DFT results

compound	system	functional	remark	harmonic vibrational frequency [cm⁻¹]
α-cristobalite SiO2(101) slab bearing 4.9 single silanols (≡Si-OH) per square nanometer of surface	band of the wag of NH2 bonded to N and Ru (mixed with the N-N stretch of NH2 bonded to N and Ru; skeletal bend at Ru bonded to two N and two O; one mode per cell) at the reacting site after the step O-Ru(EtCp)* + N2H4 → O-Ru(NHNH2)* + EtCpH (earlier: Ru(EtCp)(dmpd) binds at O-H and loses dmpd as Hdmpd; dmpd = 2,4-dimethylpentadienyl), 1.6 nm² cell	rev-vdW-DF2	such values missed their lab check in r2SCAN+rVV10; the product may have lower forms	1040